First-principles data

the reaction RuCl2(CO)3* → RuCl(CO)3* + Cl* on Ru(0001) precovered with 7.9 CO per nm², 1.02 nm² cell by RPBE//rev-vdW-DF2 (remark: the reactant is unbound in this method, so this means little) => reaction barrier measured from the adsorbed reactant 0.24 eV
the reaction Al(CH3)3Cl* → Al(CH3)2Cl* + CH3* on Al-terminated D023-ZrAl3(110) by RPBE//rev-vdW-DF2 => reaction barrier measured from the adsorbed reactant 0.43 eV
reaction Ru(acac)3* → Ru(CH3C(O)CHC(CH2)O)(acac)2* + H* on Al/Ru-terminated RuAl(110), acac: acetylacetonate by RPBE//rev-vdW-DF2 (remark: the barrier may be far too high, as the path may not begin at the reactant's lowest pose) => reaction barrier measured from the adsorbed reactant 0.62 eV, transition-state energy relative to the gas-phase reactant 0.63 eV
splitting of adsorbed SiIN(C(CH3)(NCH3))(CH3) into surface-bound SiI and N,N'-dimethylacetamidinate fragments on the CoSi2(110) face terminated by both cobalt and silicon, Me-amd: N,N'-dimethylacetamidinate by optB88-vdW//rev-vdW-DF2 (remark: the same calculation in rev-vdW-DF2 missed its lab check) => reaction barrier measured from the adsorbed reactant 0.41 eV
dissociation of adsorbed SiHI2 to adsorbed SiHI and I on Sc/Si-terminated ScSi(010) (unit cell with c < a < b) by r2SCAN+rVV10//rev-vdW-DF2 (remark: the same calculation in rev-vdW-DF2 missed its lab check; the saddle has no imaginary mode on a rigid slab; a reactant or product has no intact minimum; further bonds break past the saddle) => reaction barrier measured from the adsorbed reactant 0.01 eV
dissociation of adsorbed Al(C2H5)3Cl into adsorbed Al(C2H5)2Cl and C2H5 on the Al-terminated NiAl(100) surface by rev-vdW-DF2 (remark: this method missed its lab check) => reaction barrier measured from the adsorbed reactant 0.31 eV
reaction SiHCl3* → SiHCl2* + Cl* on Si-terminated PtSi(011) (axes b < a < c) precovered with 3.8 PF3 per nm², 1.58 nm² cell by r2SCAN+rVV10//rev-vdW-DF2 (remark: the same calculation in rev-vdW-DF2 missed its lab check on clean surfaces' barriers; the layer has a lower arrangement that the search missed; the barrier may be too high, as the path starts above the reactants' lowest state; the layer rearranges into a higher form than its reference, and a lower one may exist; the saddle is mainly another motion than the bond's breaking) => reaction barrier measured from the adsorbed reactant 0.68 eV, transition-state energy relative to the gas-phase reactant 0.21 eV
the reaction MoHCp(CO)3* → MoHCp(CO)2* + CO* on Mo(110) precovered with 9.1 CO per nm², 1.75 nm² cell by rev-vdW-DF2 (remark: this method missed its lab check on clean surfaces' barriers; the saddle has no imaginary mode on a rigid slab) => reaction barrier measured from the adsorbed reactant 0.11 eV, change in apparent activation energy relative to the clean surface, both measured from the gas phase 1.42 eV
cyclo[C(CH2CH)CHCHCHCH]* + * → cyclo[C(CH2C)CHCHCHCH]* + H* over Ir(100) by rev-vdW-DF2 (remark: this method missed its lab check) => reaction barrier measured from the adsorbed reactant 0.67 eV
HBr* dissociation to Br* + H* on Si-terminated tetragonal WSi2(112) at a preadsorbed Br density of 6.4 nm⁻², 1.24 nm² cell by optB88-vdW//rev-vdW-DF2 (remark: the same calculation in rev-vdW-DF2 missed its lab check on clean surfaces' barriers; the surface itself rearranges; the layer has a lower arrangement that the search missed) => reaction barrier measured from the adsorbed reactant 0.47 eV
surface reaction SiHCl3* → SiCl3* + H* over CoSi(100) (Co/Si termination) at a Me-amd coverage of 3.2 per nm², 1.56 nm² cell, Me-amd: N,N'-dimethylacetamidinate by rev-vdW-DF2 (remark: this method missed its lab check on clean surfaces' barriers; the layer has a lower arrangement that the search missed; a lower path may have been missed; the saddle is mainly another motion than the bond's breaking) => reaction barrier measured from the adsorbed reactant 0.65 eV, transition-state energy relative to the gas-phase reactant 0.09 eV
reaction Ni(CH2CHCH2)(Cp)* → Ni(CH2CHCH)(Cp)* + H* on Si-terminated NiSi2(111) precovered with 5.2 CH2CHCH2 per nm², 1.15 nm² cell by optB88-vdW//rev-vdW-DF2 (remark: the same calculation in rev-vdW-DF2 missed its lab check on clean surfaces' barriers; the surface itself rearranges; the layer rearranges into a lower form than its reference; the layer has a lower arrangement that the search missed; counts from the reactant's rearranged layer; the top may be too high, as its layer is in a higher form than the reactant's; the search may have missed a lower arrangement of the layer) => reaction barrier measured from the adsorbed reactant 2.03 eV
reaction Al(CH3CH(CH2)CH3)(iPr-amd)* → Al(CH3CH(CH2)CH3)* + iPr-amd* on Al/Cu-terminated η2-CuAl(001) (axes b < c < a), iPr-amd: N,N'-diisopropylacetamidinate by RPBE//rev-vdW-DF2 => reaction barrier measured from the adsorbed reactant 0.60 eV
the reaction Si2H6* → 2 SiH3* on Si-terminated Mo3Si(110) precovered with 8.9 Si per nm², 1.35 nm² cell by r2SCAN+rVV10//rev-vdW-DF2 (remark: the same calculation in rev-vdW-DF2 missed its lab check on clean surfaces' barriers) => reaction barrier measured from the adsorbed reactant 0.67 eV, reverse barrier referenced to the products adsorbed separately 2.11 eV, transition-state energy relative to the gas-phase reactant 0.25 eV
elementary step SiHI2* → SiHI* + I* at the Si/Ti-terminated (0001) surface of Ti5Si3 by optB88-vdW//rev-vdW-DF2 (remark: the same calculation in rev-vdW-DF2 missed its lab check; the program warned about an electronic state; further bonds break past the saddle) => reaction barrier measured from the adsorbed reactant 0.84 eV
reaction Si3H8* → SiH3SiH2SiH2* + H* on Ni-terminated δ-Ni2Si(100) (axes b < a < c) precovered with 13.4 Si per nm², 1.05 nm² cell by r2SCAN+rVV10//rev-vdW-DF2 (remark: the same calculation in rev-vdW-DF2 missed its lab check on clean surfaces' barriers; the surface itself rearranges) => reaction barrier measured from the adsorbed reactant 0.34 eV, reverse barrier referenced to the products adsorbed separately 2.23 eV, transition-state energy relative to the gas-phase reactant -0.25 eV